First-principles data

Within LAK + Landauer transport, Cu at the Σ9 (221)[1-10] symmetric tilt boundary in face-centred cubic Al (interstitial impurity, 4.18 impurity atoms per nm²) (remark: the same calculation in r2SCAN missed its lab check on pure metals' clean boundaries; the solute changed the boundary's structure; may not be converged) is found to have a ΔRA relative to the clean boundary of 0.030 fΩ m², a RA of 0.424 fΩ m², a mean reflection coefficient for electrons of 36.4 % and a conductance per area from the Landauer formula of 0.8594 ×10¹⁵ S/m².